ScZr$_{3}$N$_{4}$ (Cmmm), spin-orbit: if heavy / r2SCAN meta-GGA / ρ$_{ph}$(300 K) along the best-conducting direction (r2SCAN, SOC-corrected where applicable) 14.76 μΩ-cm / maximum-to-minimum directional resistivity ratio from r2SCAN with any spin-orbit coupling correction 1.22 / r2SCAN Ziman electron-phonon resistivity at 77 K, SOC-corrected where applicable 1.34 μΩ-cm / d ln ρ$_{e}$-ph/dT at T = 300 K (r2SCAN, SOC-corrected where applicable) 0.440 % per K / electron transport relaxation time τ$_{tr}$ at 300 K (Drude model, r2SCAN, incl. any SOC correction) 6.0 fs / plasma energy ħω_p calculated with r2SCAN, including any SOC shift 7.02 eV
Na$_{3}$CdIn (P2$_{1}$/m) / r2SCAN meta-GGA / ρ$_{ph}$(300 K) along the best-conducting direction (r2SCAN, SOC-corrected where applicable) 17.32 μΩ-cm